Relaxed structures from a DFT study of Cr at the coincidence interface of Rh(111) with β-Si3N4(0001)

They can include metastable forms and reference structures, such as a clean host or a free molecule. Learned potentials proposed many of the starting structures, and made any amorphous part.

A periodic cell (CrN96Rh124Si72, net moment 0.9 μB), relaxed in r2SCAN with the first 67 atoms held:
293
Lattice="13.4368 0 0 -6.7184 11.6366 0 0 0 22.7301" pbc="T T T"
Rh 10.272 2.327 1.402
Rh 6.217 4.758 1.366
Rh -0.51 6.887 1.366
Rh 3.595 9.337 1.402
Rh -5.709 11.634 1.366
Rh -0.433 11.614 1.402
Rh -0.466 2.345 1.535
Rh 4.921 2.306 1.535
Rh 8.904 4.659 1.485
Rh 2.261 6.991 1.535
Rh -1.768 9.264 1.485
Rh 6.298 9.356 1.485
Rh 11.728 0.051 1.618
Rh 7.529 2.377 1.618
Rh 0.896 9.215 1.618
Rh 3.647 0.031 1.661
Rh 8.957 0.002 1.681
Rh 2.267 2.318 1.717
Rh -1.8 4.586 1.661
Rh 0.871 4.637 1.717
Rh 3.578 4.687 1.717
Rh -3.114 6.835 1.651
Rh 4.869 7.025 1.661
Rh 7.474 7.039 1.651
Rh -4.362 9.404 1.651
N 11.208 1.064 20.898
N 2.041 1.397 20.892
N 6.912 1.42 20.898
N 4.489 4.951 20.892
N 0.186 5.294 20.892
N 8.804 5.269 20.897
N -2.246 8.872 20.897
N 6.876 9.138 20.897
N 2.033 9.158 20.898
Si 5.164 1.6 20.961
Si -1.199 2.488 20.961
Si 9.484 3.67 20.998
Si -1.53 5.523 21.014
Si 5.545 6.323 21.014
Si 2.751 7.554 20.961
Si 5.152 9.348 20.998
Si -1.201 10.26 20.998
Si -4.018 11.432 21.014
N -2.229 3.908 21.07
N 4.496 7.736 21.07
N -2.269 11.634 21.07
N 2.239 3.881 22.198
N 8.957 0.002 22.286
Si 10.708 0.246 22.33
Si 7.87 1.396 22.33
Si 1.521 2.25 22.301
N -0.155 2.424 22.279
N 4.697 2.535 22.279
Si 4.01 4.075 22.301
Si 1.185 5.318 22.301
N 2.175 6.682 22.279
N -4.48 7.76 22.282
Si 1.574 10 22.33
N 9.006 2.753 22.417
Si 8.342 6.039 22.371
N 6.59 6.101 22.415
N -1.86 6.539 22.415
Si -2.683 8.087 22.371
Si 7.775 9.152 22.371
N 4.597 10.22 22.417
N -0.169 10.305 22.417
N -4.733 10.638 22.415
Rh 6.287 1.533 3.691
Rh 11.62 1.553 3.688
Rh -3.101 8.52 3.749
Rh 2.253 8.56 3.689
Rh 0.884 1.533 3.763
Rh 3.632 1.553 3.824
Rh 8.956 1.564 3.796
Rh -0.468 3.84 3.826
Rh 4.952 3.881 3.763
Rh 7.606 3.889 3.807
Rh 10.298 3.86 3.803
Rh -1.781 6.194 3.792
Rh 0.884 6.228 3.763
Rh 3.562 6.247 3.826
Rh 6.255 6.205 3.794
Rh 8.928 6.187 3.751
Rh -0.451 8.523 3.803
Rh 4.912 8.552 3.797
Rh 7.611 8.572 3.751
Rh -4.471 10.878 3.793
Rh -1.769 10.867 3.8
Rh 0.886 10.855 3.802
Rh 3.594 10.858 3.801
Rh 6.286 10.866 3.807
Rh 2.242 3.876 3.873
Rh 10.318 0.771 5.944
Rh -4.477 7.761 5.883
Rh 2.225 0.791 5.951
Rh 4.948 0.792 5.971
Rh 7.623 0.79 5.96
Rh 12.976 0.781 5.978
Rh 0.877 3.107 6.014
Rh 3.594 3.086 6.015
Rh 6.279 3.089 5.984
Rh 8.968 3.114 5.994
Rh 11.645 3.079 5.991
Rh -0.427 5.439 5.951
Rh 2.254 5.448 6.007
Rh 4.925 5.412 5.954
Rh 7.607 5.429 5.965
Rh 10.297 5.434 5.965
Rh -1.78 7.756 5.967
Rh 0.907 7.763 5.961
Rh 3.565 7.777 5.988
Rh 6.277 7.766 5.962
Rh -5.817 10.097 5.971
Rh -3.127 10.083 5.968
Rh -0.455 10.091 5.996
Rh 2.223 10.087 5.962
Rh 4.932 10.078 5.991
Rh 0.878 0.013 8.133
Rh 3.565 0.031 8.103
Rh 6.277 4.631 8.137
Rh -1.746 4.67 8.097
Rh 4.922 6.946 8.096
Rh -3.168 7.007 8.134
Rh -0.423 7.004 8.133
Rh 7.657 7.007 8.131
Rh -4.472 9.265 8.134
Rh 6.285 0.045 8.162
Rh 8.958 0 8.156
Rh 2.235 2.325 8.166
Rh 10.345 2.307 8.156
Rh 7.658 2.371 8.199
Rh 3.593 4.648 8.159
Rh 0.904 4.673 8.164
Rh 8.997 4.674 8.18
Rh -1.812 9.34 8.186
Rh 0.843 9.331 8.192
Rh 3.548 9.296 8.155
Rh 6.271 9.273 8.18
Rh 4.95 11.589 8.188
Rh -0.422 2.325 8.272
Rh 4.93 2.343 8.273
Rh 2.229 6.973 8.265
Rh 6.338 6.205 10.184
Rh -1.814 6.268 10.186
Rh -4.517 10.805 10.182
Rh 9.021 1.572 10.324
Rh 2.247 3.876 10.295
Rh 10.483 3.857 10.296
Rh 4.817 8.408 10.293
Rh 2.13 8.617 10.335
Rh 3.584 10.813 10.325
Rh -1.823 11.011 10.305
Rh 11.654 1.409 10.361
Rh 6.414 1.612 10.352
Rh -0.498 8.606 10.438
Cr 0.905 10.919 10.362
Rh 0.944 1.474 10.507
Rh 3.562 1.7 10.507
Rh -0.289 3.833 10.519
Rh 7.69 3.917 10.468
Rh 4.979 3.951 10.511
Rh 3.48 6.094 10.509
Rh 0.817 6.224 10.512
Rh 8.995 6.213 10.457
Rh 7.6 8.499 10.472
Rh -3.147 8.56 10.463
Rh 6.289 10.782 10.457
N 2.074 1.365 12.282
Si 9.305 3.687 12.327
N 4.486 4.995 12.276
N 0.138 5.271 12.277
N 8.622 5.271 12.28
Si -1.586 5.556 12.319
Si 5.585 6.351 12.312
N -2.216 8.708 12.306
N 6.962 9.272 12.289
Si 5.251 9.485 12.327
Si -1.179 10.068 12.348
Si -4.035 11.368 12.317
N 11.222 1.212 12.388
N 6.776 1.317 12.383
Si 5.085 1.542 12.363
Si -1.199 2.579 12.368
N 11.072 3.948 12.385
Si 2.803 7.511 12.356
N 4.577 7.828 12.38
N 2.125 9.079 12.373
N -2.254 11.491 12.388
N 2.235 3.877 13.587
N 2.232 11.63 13.617
Si 10.693 0.241 13.676
Si 7.871 1.379 13.678
Si 1.552 2.277 13.677
Si 3.962 4.084 13.673
Si 1.187 5.267 13.675
Si 8.216 6.158 13.708
N 8.938 7.747 13.673
Si -2.764 7.914 13.727
Si 7.932 9.175 13.715
Si 1.566 10.003 13.682
N -0.181 2.505 13.77
N 4.64 2.471 13.762
N 8.867 2.825 13.753
N -2.046 6.343 13.789
N 6.5 6.344 13.779
N 2.244 6.662 13.763
N -0.186 10.139 13.756
N 4.724 10.291 13.754
N -4.492 10.575 13.786
N 4.478 4.906 15.148
N 11.191 1.04 15.168
N 2.004 1.417 15.15
N 6.929 1.413 15.169
Si 5.188 1.61 15.184
Si -1.206 2.451 15.186
Si 9.426 3.682 15.176
N 11.183 3.865 15.156
N 0.217 5.307 15.15
N 8.712 5.29 15.159
Si -1.536 5.472 15.197
Si 5.498 6.341 15.192
Si 2.718 7.567 15.183
N 4.465 7.766 15.154
N -2.244 8.783 15.169
N 2.015 9.172 15.169
N 6.934 9.188 15.166
Si 5.185 9.379 15.177
Si -1.202 10.201 15.182
Si -3.987 11.45 15.195
N -2.236 11.633 15.157
Si 10.698 0.191 16.599
Si 7.913 1.414 16.599
Si 1.525 2.267 16.594
N -0.226 2.441 16.621
N 4.709 2.465 16.619
N 8.935 2.848 16.625
N 2.234 3.877 16.579
Si 3.983 4.068 16.594
Si 1.194 5.296 16.594
Si 8.24 6.145 16.605
N -2.011 6.338 16.636
N 6.487 6.321 16.631
N 2.22 6.725 16.62
N 8.951 7.755 16.607
Si -2.738 7.944 16.613
Si 7.912 9.175 16.608
Si 1.527 10.026 16.6
N -0.227 10.193 16.626
N 4.71 10.224 16.626
N -4.497 10.607 16.635
N 2.234 11.634 16.591
N 11.208 1.026 18.045
N 1.998 1.408 18.04
N 6.938 1.438 18.046
N 4.494 4.907 18.039
N 0.215 5.32 18.041
N 8.717 5.288 18.048
N 1.997 9.17 18.045
Si 5.184 1.608 18.062
Si -1.205 2.459 18.062
Si 9.446 3.686 18.073
N 11.193 3.88 18.087
Si -1.537 5.491 18.088
Si 5.519 6.338 18.085
Si 2.728 7.567 18.061
N 4.477 7.756 18.086
N -2.228 8.788 18.052
N 6.933 9.195 18.051
Si 5.182 9.366 18.074
Si -1.204 10.219 18.076
Si -3.995 11.441 18.086
N -2.245 11.634 18.087
N 8.956 0.001 19.508
Si 10.704 0.184 19.482
Si 7.923 1.424 19.48
Si 1.522 2.268 19.476
N -0.227 2.452 19.493
N 4.706 2.459 19.494
N 8.96 2.844 19.524
N 2.237 3.88 19.489
Si 3.99 4.066 19.476
Si 1.2 5.304 19.476
Si 8.256 6.144 19.492
N 6.506 6.318 19.531
N -2.01 6.357 19.534
N 2.233 6.728 19.494
N 8.955 7.758 19.514
Si -2.735 7.959 19.495
Si 7.908 9.171 19.493
Si 1.521 10.031 19.481
N -0.226 10.219 19.524
N 4.696 10.212 19.524
N -4.504 10.599 19.533

A slab (CrN96Rh124Si72, net moment 3 μB), relaxed in r2SCAN with the first 67 atoms held:
293
Lattice="13.4368 0 0 -6.7184 11.6366 0 0 0 34" pbc="T T F"
N 11.208 1.063 15.329
N 2.041 1.396 15.323
N 6.912 1.42 15.329
N 4.489 4.951 15.323
N 0.187 5.293 15.323
N 8.804 5.268 15.328
N -2.246 8.872 15.328
N 6.876 9.137 15.328
N 2.033 9.157 15.329
Si 5.164 1.599 15.392
Si -1.199 2.487 15.392
Si 9.484 3.669 15.429
Si -1.53 5.523 15.445
Si 5.546 6.323 15.445
Si 2.751 7.554 15.392
Si 5.152 9.348 15.429
Si -1.201 10.26 15.429
Si -4.018 11.432 15.445
N -2.229 3.907 15.501
N 4.496 7.736 15.501
N -2.269 11.634 15.501
N 2.239 3.88 16.629
N 8.957 0.001 16.717
Si 1.521 2.249 16.732
N -0.155 2.424 16.71
N 4.697 2.535 16.71
Si 4.01 4.074 16.732
Si 1.185 5.317 16.732
N 2.175 6.682 16.71
N -4.48 7.759 16.713
Si 10.708 0.245 16.761
Si 7.87 1.396 16.761
N 9.006 2.753 16.848
Si 8.342 6.039 16.802
N 6.59 6.101 16.846
N -1.86 6.539 16.846
Si -2.683 8.087 16.802
Si 7.775 9.151 16.802
Si 1.574 9.999 16.761
N 4.597 10.22 16.848
N -0.169 10.304 16.848
N -4.733 10.638 16.846
Rh 6.217 4.757 18.527
Rh -0.51 6.887 18.527
Rh -5.709 11.633 18.527
Rh 10.272 2.327 18.563
Rh 8.904 4.658 18.646
Rh -1.767 9.263 18.646
Rh 3.595 9.336 18.563
Rh 6.298 9.356 18.646
Rh -0.433 11.614 18.563
Rh -0.466 2.344 18.696
Rh 4.921 2.306 18.696
Rh 2.261 6.99 18.696
Rh 3.647 0.03 18.823
Rh 8.957 0.001 18.842
Rh 11.728 0.05 18.779
Rh 7.529 2.376 18.779
Rh -1.799 4.586 18.823
Rh -3.114 6.835 18.813
Rh 4.869 7.025 18.823
Rh 7.474 7.038 18.813
Rh 0.896 9.214 18.779
Rh -4.362 9.404 18.813
Rh 2.267 2.317 18.878
Rh 0.871 4.637 18.878
Rh 3.578 4.686 18.878
N 4.478 -0.001 6.502
N -2.242 3.881 6.502
N 4.48 7.76 6.501
N 11.189 1.039 6.701
N 2.023 1.425 6.703
N 6.942 1.414 6.701
N 4.473 4.921 6.703
N 0.221 5.295 6.703
N 8.74 5.308 6.707
N -2.248 8.797 6.707
N 2.022 9.186 6.701
N 6.943 9.172 6.707
Si 5.361 1.446 6.944
Si 12.007 2.394 6.944
Si 2.786 7.801 6.943
Si 2.787 0.04 6.952
Si 9.504 3.922 6.95
Si -1.36 5.325 6.952
Si 5.29 6.274 6.951
Si 5.361 9.204 6.95
Si -1.43 10.15 6.95
N 8.957 0.001 8.095
Si 10.698 0.184 8.064
Si 7.929 1.417 8.064
Si 1.528 2.28 8.064
N 2.239 3.88 8.095
Si 3.98 4.064 8.064
Si 1.209 5.296 8.064
Si 8.245 6.16 8.071
N -4.48 7.759 8.102
Si -2.739 7.942 8.071
Si 7.928 9.175 8.071
Si 1.527 10.039 8.064
N 4.666 2.42 8.159
N -0.239 2.508 8.159
N 9.008 2.833 8.166
N -2.054 6.299 8.169
N 6.48 6.388 8.169
N 2.289 6.712 8.159
N 4.666 10.178 8.166
N -0.239 10.266 8.166
N -4.428 10.59 8.169
N 4.479 0.001 9.572
N 11.226 0.994 9.583
N 1.966 1.418 9.584
N 6.963 1.469 9.583
Si 5.214 1.614 9.627
Si -1.211 2.436 9.627
Si 9.432 3.711 9.636
N -2.241 3.88 9.572
N 4.508 4.875 9.584
N 0.243 5.348 9.584
N 8.683 5.297 9.59
Si -1.506 5.494 9.639
Si 5.509 6.316 9.639
Si 2.713 7.59 9.627
N 4.479 7.759 9.572
N -2.211 8.752 9.59
N 1.965 9.177 9.583
N 6.962 9.227 9.59
Si 5.214 9.372 9.637
Si -1.211 10.194 9.636
Si -4.005 11.467 9.639
N 8.957 0.001 11.034
Si 10.702 0.185 11.024
Si 7.925 1.42 11.024
Si 1.527 2.274 11.025
N 2.239 3.88 11.038
Si 3.985 4.066 11.025
Si 1.204 5.299 11.025
Si 8.246 6.154 11.033
N -4.48 7.759 11.044
Si -2.734 7.945 11.033
Si 7.923 9.177 11.033
Si 1.526 10.034 11.024
N -0.227 2.454 11.05
N 4.707 2.458 11.05
N 8.956 2.85 11.064
N -2.012 6.338 11.067
N 6.493 6.333 11.067
N 2.236 6.729 11.05
N -0.228 10.213 11.064
N 4.706 10.214 11.064
N -4.483 10.606 11.067
N 4.475 -0.001 12.518
N 11.214 1.024 12.472
N 1.995 1.408 12.472
N 6.943 1.444 12.472
Si 5.189 1.607 12.495
Si -1.205 2.461 12.495
Si 9.451 3.693 12.513
N -2.24 3.884 12.518
N 4.502 4.905 12.472
N 0.22 5.327 12.472
N 8.72 5.291 12.48
Si -1.53 5.494 12.52
Si 5.521 6.337 12.52
Si 2.732 7.572 12.495
N 4.481 7.757 12.518
N -2.224 8.787 12.48
N 1.996 9.172 12.472
N 6.939 9.199 12.48
Si 5.189 9.364 12.513
Si -1.205 10.22 12.513
Si -3.993 11.446 12.52
N 8.957 0.001 13.941
Si 10.706 0.185 13.911
Si 7.924 1.424 13.911
Si 1.523 2.269 13.908
N -0.227 2.453 13.924
N 4.707 2.458 13.924
N 2.239 3.88 13.927
Si 3.992 4.066 13.908
Si 1.202 5.305 13.908
Si 8.258 6.146 13.924
N 2.236 6.729 13.924
N -4.48 7.759 13.947
Si -2.733 7.96 13.924
Si 7.91 9.171 13.924
Si 1.524 10.032 13.911
N 8.962 2.843 13.956
N 6.508 6.32 13.964
N -2.009 6.358 13.964
N -0.225 10.221 13.956
N 4.698 10.213 13.956
N -4.502 10.599 13.964
Rh 6.279 1.53 20.846
Rh 11.624 1.549 20.844
Rh 2.25 8.549 20.845
Rh 0.889 1.525 20.923
Rh 4.948 3.884 20.922
Rh 0.877 6.219 20.921
Rh 8.921 6.185 20.913
Rh -3.103 8.508 20.912
Rh 4.915 8.557 20.949
Rh 7.617 8.57 20.912
Rh 3.631 1.541 20.98
Rh 8.953 1.552 20.963
Rh -0.479 3.837 20.98
Rh 2.239 3.873 21.032
Rh 7.599 3.888 20.965
Rh 10.285 3.85 20.953
Rh -1.785 6.184 20.961
Rh 3.564 6.25 20.98
Rh 6.25 6.204 20.962
Rh -0.452 8.51 20.966
Rh -4.468 10.874 20.962
Rh -1.765 10.855 20.954
Rh 0.892 10.851 20.963
Rh 3.589 10.859 20.966
Rh 6.289 10.864 20.968
Rh -0.445 0.771 23.136
Rh 2.244 0.775 23.144
Rh 4.947 0.771 23.143
Rh 7.629 0.767 23.147
Rh 10.29 0.759 23.146
Rh 6.269 3.101 23.136
Rh 8.947 3.099 23.147
Rh 11.634 3.079 23.145
Rh -0.448 5.42 23.145
Rh 4.92 5.428 23.144
Rh 10.289 5.414 23.13
Rh 0.891 7.751 23.136
Rh 3.572 7.772 23.142
Rh 6.266 7.769 23.128
Rh 8.957 7.752 23.091
Rh -3.121 10.075 23.13
Rh -0.446 10.07 23.147
Rh 2.234 10.095 23.148
Rh 4.934 10.088 23.148
Rh 0.884 3.098 23.166
Rh 3.587 3.089 23.166
Rh 2.244 5.437 23.165
Rh 7.595 5.432 23.152
Rh -1.789 7.734 23.152
Rh -5.808 10.092 23.154
Rh 0.902 -0.001 25.321
Rh 11.626 -0.001 25.325
Rh -0.46 2.317 25.311
Rh 2.241 2.323 25.336
Rh 4.935 2.314 25.31
Rh 7.618 2.301 25.325
Rh 10.287 2.303 25.306
Rh 0.896 4.646 25.334
Rh 3.578 4.649 25.333
Rh 8.954 4.645 25.318
Rh -1.791 4.653 25.321
Rh 6.261 4.652 25.321
Rh -3.145 6.973 25.298
Rh -0.448 6.968 25.321
Rh 2.241 6.989 25.309
Rh 4.93 6.973 25.32
Rh 7.615 6.986 25.297
Rh -4.472 9.298 25.3
Rh -1.787 9.303 25.32
Rh 0.909 9.319 25.325
Rh 3.575 9.325 25.307
Rh 6.269 9.307 25.32
Rh -3.141 11.629 25.321
Rh -0.428 11.628 25.306
Cr 2.239 11.63 25.348
Rh 0.893 1.548 27.472
Rh 3.589 1.544 27.476
Rh 6.272 1.542 27.471
Rh 8.956 1.524 27.45
Rh 11.639 1.549 27.471
Rh -0.456 3.873 27.477
Rh 2.239 3.877 27.491
Rh 4.928 3.874 27.471
Rh 7.611 3.879 27.472
Rh 10.3 3.878 27.47
Rh -1.792 6.206 27.462
Rh 0.896 6.208 27.47
Rh 3.585 6.211 27.475
Rh 6.273 6.203 27.462
Rh 8.956 6.202 27.459
Rh -3.136 8.53 27.46
Rh -0.451 8.527 27.473
Rh 2.242 8.537 27.469
Rh 4.929 8.531 27.47
Rh 7.614 8.53 27.462
Rh -4.483 10.857 27.464
Rh -1.794 10.857 27.469
Rh 0.917 10.87 27.45
Rh 3.563 10.872 27.451
Rh 6.273 10.859 27.471

A slab (CrN96Rh124Si72, net moment 4.2 μB), relaxed in r2SCAN with the first 67 atoms held:
293
Lattice="13.4368 0 0 -6.7184 11.6366 0 0 0 34" pbc="T T F"
N 11.208 1.063 15.329
N 2.041 1.396 15.323
N 6.912 1.42 15.329
N 4.489 4.951 15.323
N 0.187 5.293 15.323
N 8.804 5.268 15.328
N -2.246 8.872 15.328
N 6.876 9.137 15.328
N 2.033 9.157 15.329
Si 5.164 1.599 15.392
Si -1.199 2.487 15.392
Si 9.484 3.669 15.429
Si -1.53 5.523 15.445
Si 5.546 6.323 15.445
Si 2.751 7.554 15.392
Si 5.152 9.348 15.429
Si -1.201 10.26 15.429
Si -4.018 11.432 15.445
N -2.229 3.907 15.501
N 4.496 7.736 15.501
N -2.269 11.634 15.501
N 2.239 3.88 16.629
N 8.957 0.001 16.717
Si 1.521 2.249 16.732
N -0.155 2.424 16.71
N 4.697 2.535 16.71
Si 4.01 4.074 16.732
Si 1.185 5.317 16.732
N 2.175 6.682 16.71
N -4.48 7.759 16.713
Si 10.708 0.245 16.761
Si 7.87 1.396 16.761
N 9.006 2.753 16.848
Si 8.342 6.039 16.802
N 6.59 6.101 16.846
N -1.86 6.539 16.846
Si -2.683 8.087 16.802
Si 7.775 9.151 16.802
Si 1.574 9.999 16.761
N 4.597 10.22 16.848
N -0.169 10.304 16.848
N -4.733 10.638 16.846
Rh 6.217 4.757 18.527
Rh -0.51 6.887 18.527
Rh -5.709 11.633 18.527
Rh 10.272 2.327 18.563
Rh 8.904 4.658 18.646
Rh -1.767 9.263 18.646
Rh 3.595 9.336 18.563
Rh 6.298 9.356 18.646
Rh -0.433 11.614 18.563
Rh -0.466 2.344 18.696
Rh 4.921 2.306 18.696
Rh 2.261 6.99 18.696
Rh 3.647 0.03 18.823
Rh 8.957 0.001 18.842
Rh 11.728 0.05 18.779
Rh 7.529 2.376 18.779
Rh -1.799 4.586 18.823
Rh -3.114 6.835 18.813
Rh 4.869 7.025 18.823
Rh 7.474 7.038 18.813
Rh 0.896 9.214 18.779
Rh -4.362 9.404 18.813
Rh 2.267 2.317 18.878
Rh 0.871 4.637 18.878
Rh 3.578 4.686 18.878
N 4.478 -0.001 6.501
N -2.242 3.881 6.501
N 4.48 7.76 6.501
N 11.189 1.04 6.701
N 2.023 1.425 6.703
N 6.942 1.415 6.701
N 4.473 4.921 6.703
N 0.221 5.295 6.703
N 8.74 5.308 6.707
N -2.248 8.797 6.707
N 2.022 9.186 6.701
N 6.943 9.173 6.707
Si 5.361 1.446 6.943
Si 12.007 2.394 6.943
Si 2.786 7.801 6.943
Si 2.787 0.04 6.951
Si 9.504 3.922 6.951
Si -1.36 5.326 6.951
Si 5.29 6.274 6.952
Si 5.361 9.204 6.95
Si -1.43 10.151 6.951
N 8.957 0.001 8.094
Si 10.698 0.184 8.064
Si 7.928 1.417 8.064
Si 1.528 2.28 8.064
N 2.239 3.88 8.096
Si 3.98 4.064 8.064
Si 1.209 5.296 8.064
Si 8.245 6.16 8.071
N -4.48 7.759 8.102
Si -2.739 7.942 8.071
Si 7.929 9.175 8.071
Si 1.527 10.039 8.064
N 4.666 2.42 8.159
N -0.239 2.509 8.159
N 9.008 2.833 8.166
N -2.054 6.299 8.169
N 6.48 6.388 8.169
N 2.29 6.712 8.159
N 4.666 10.178 8.166
N -0.239 10.266 8.166
N -4.428 10.59 8.169
N 4.478 0.001 9.572
N 11.226 0.994 9.583
N 1.965 1.417 9.584
N 6.963 1.469 9.583
Si 5.214 1.614 9.627
Si -1.211 2.437 9.627
Si 9.432 3.711 9.636
N -2.241 3.88 9.572
N 4.508 4.875 9.584
N 0.243 5.348 9.584
N 8.684 5.298 9.59
Si -1.506 5.494 9.639
Si 5.509 6.316 9.639
Si 2.714 7.59 9.627
N 4.479 7.759 9.572
N -2.211 8.753 9.59
N 1.965 9.177 9.583
N 6.962 9.227 9.59
Si 5.214 9.372 9.636
Si -1.211 10.194 9.636
Si -4.005 11.467 9.639
N 8.957 0.001 11.034
Si 10.702 0.186 11.024
Si 7.925 1.42 11.024
Si 1.527 2.274 11.025
N 2.239 3.88 11.037
Si 3.985 4.067 11.025
Si 1.204 5.3 11.025
Si 8.246 6.154 11.033
N -4.48 7.759 11.044
Si -2.734 7.946 11.033
Si 7.923 9.177 11.033
Si 1.526 10.035 11.024
N -0.227 2.454 11.05
N 4.707 2.458 11.05
N 8.956 2.85 11.063
N -2.012 6.339 11.067
N 6.493 6.332 11.067
N 2.237 6.729 11.05
N -0.227 10.212 11.063
N 4.707 10.215 11.063
N -4.483 10.606 11.067
N 4.475 -0.001 12.518
N 11.214 1.024 12.472
N 1.995 1.408 12.472
N 6.943 1.444 12.472
Si 5.189 1.607 12.495
Si -1.205 2.461 12.495
Si 9.451 3.693 12.512
N -2.24 3.884 12.518
N 4.501 4.905 12.472
N 0.22 5.327 12.472
N 8.72 5.291 12.48
Si -1.53 5.494 12.52
Si 5.521 6.337 12.52
Si 2.732 7.572 12.495
N 4.481 7.757 12.518
N -2.224 8.787 12.48
N 1.997 9.172 12.472
N 6.939 9.199 12.48
Si 5.189 9.364 12.512
Si -1.205 10.22 12.513
Si -3.993 11.446 12.521
N 8.957 0.001 13.94
Si 10.706 0.185 13.911
Si 7.924 1.424 13.911
Si 1.523 2.269 13.908
N -0.227 2.453 13.924
N 4.707 2.458 13.924
N 2.239 3.88 13.927
Si 3.992 4.066 13.908
Si 1.202 5.305 13.908
Si 8.258 6.146 13.924
N 2.236 6.729 13.924
N -4.48 7.759 13.948
Si -2.733 7.96 13.924
Si 7.91 9.171 13.924
Si 1.524 10.032 13.911
N 8.962 2.843 13.956
N 6.509 6.319 13.964
N -2.008 6.358 13.964
N -0.225 10.221 13.956
N 4.698 10.213 13.956
N -4.502 10.6 13.964
Rh 11.619 1.546 20.848
Rh 2.249 8.555 20.849
Rh 0.889 1.524 20.921
Rh 6.285 1.526 20.851
Rh 4.947 3.885 20.921
Rh 0.877 6.217 20.921
Rh 8.922 6.187 20.913
Rh -3.104 8.507 20.912
Rh 4.917 8.553 20.949
Rh 7.617 8.569 20.917
Rh 3.63 1.541 20.978
Rh 8.952 1.556 20.959
Rh -0.478 3.837 20.98
Rh 2.238 3.873 21.032
Rh 7.598 3.892 20.964
Rh 10.288 3.853 20.951
Rh -1.785 6.184 20.962
Rh 3.564 6.249 20.978
Rh 6.249 6.207 20.964
Rh -0.453 8.507 20.964
Rh 0.889 10.849 20.958
Rh -4.47 10.873 20.962
Rh -1.767 10.855 20.954
Rh 3.594 10.857 20.961
Rh 6.293 10.862 20.966
Rh -0.44 0.77 23.133
Rh 2.243 0.772 23.148
Rh 4.943 0.773 23.139
Rh 7.616 0.776 23.129
Rh 10.303 0.768 23.127
Rh 6.266 3.104 23.131
Rh 8.947 3.105 23.143
Rh 11.637 3.083 23.143
Rh -0.45 5.421 23.148
Rh 4.923 5.43 23.147
Rh 7.595 5.428 23.14
Rh 10.287 5.418 23.13
Rh 0.89 7.747 23.132
Rh 3.576 7.769 23.139
Rh 6.27 7.769 23.134
Rh 8.957 7.753 23.097
Rh -3.116 10.077 23.117
Rh -0.449 10.068 23.143
Rh 2.233 10.079 23.128
Rh 4.934 10.089 23.134
Rh 0.886 3.099 23.165
Rh 3.586 3.091 23.166
Rh 2.245 5.434 23.165
Rh -1.793 7.735 23.152
Rh -5.806 10.089 23.16
Rh -0.458 2.317 25.312
Rh 2.242 2.319 25.338
Rh 4.936 2.315 25.309
Rh 7.61 2.32 25.325
Rh 10.292 2.318 25.302
Rh -1.8 4.644 25.323
Rh 0.894 4.646 25.338
Rh 6.27 4.645 25.323
Rh 3.581 4.651 25.335
Rh 8.951 4.65 25.319
Rh -3.148 6.975 25.304
Rh -0.444 6.979 25.322
Rh 2.242 6.988 25.31
Rh 4.929 6.986 25.329
Rh 7.614 6.992 25.319
Rh -4.478 9.296 25.321
Rh -1.792 9.302 25.32
Rh 0.9 9.306 25.319
Rh 3.587 9.312 25.304
Rh 6.281 9.3 25.345
Rh -5.827 11.63 25.331
Rh -3.128 11.624 25.323
Rh -0.445 11.627 25.306
Rh 2.241 11.629 25.312
Rh 4.924 11.632 25.324
Rh 0.895 1.547 27.477
Rh 6.273 1.543 27.473
Rh 8.953 1.544 27.471
Rh 3.594 1.554 27.482
Rh 11.632 1.56 27.475
Rh -0.453 3.875 27.481
Rh 2.236 3.878 27.493
Rh 4.92 3.865 27.478
Rh 7.612 3.884 27.479
Rh 10.305 3.867 27.479
Rh -1.792 6.207 27.461
Rh 0.896 6.203 27.473
Rh 3.585 6.209 27.481
Rh 6.264 6.206 27.463
Rh 8.964 6.208 27.463
Rh -3.136 8.522 27.465
Rh -0.434 8.528 27.481
Rh 2.228 8.533 27.474
Rh 4.923 8.526 27.479
Cr 7.615 8.532 27.512
Rh -4.485 10.862 27.464
Rh -1.796 10.852 27.477
Rh 0.9 10.86 27.471
Rh 3.585 10.859 27.472
Rh 6.274 10.864 27.482
